adsorbate-free Mo(110), F atom (bonded to Si, and to Mo of the surface) of intact adsorbed SiF2, adsorbed at an areal density of 0.89/nm² by r²SCAN ΔSCF on r²SCAN+rVV10 geometries (remark: not checked against measurements) → F 1s BE shift (after adding the work function of the surface without adsorbates, reference: F attached to Si in SiF₂ vapor) -3.29 eV, F 1s BE shift, initial-state part (adsorbate-free surface WF added, reference: F bonded to Si in gas-phase SiF₂) 0.11 eV, electronic relaxation part of the work-function-corrected fluorine 1s XPS shift vs. F attached to Si in SiF₂ vapour (Φ of the adsorbate-free surface added) -3.40 eV
fluorinated monoclinic HfO₂(001) with 7.6 × 10¹⁴ bridging F atoms/cm², F atom (bonded to Cl; F-Cl 1.66 Å) of intact adsorbed ClF3, adsorbed at an areal density of 0.95/nm² by PBEsol ΔSCF on r²SCAN+rVV10 geometries (remark: not checked against measurements; one of several forms of this termination; the surface is metastable, as it has a lower form; at best metastable, as a reacted form is lower; less sure, as electrons probably drifted into a level that the hole pulls down) → F 1s CLS (ref. F bonded to Cl in ClF₃ gas, heavy-neighbour distance 1.71 Å) 0.24 eV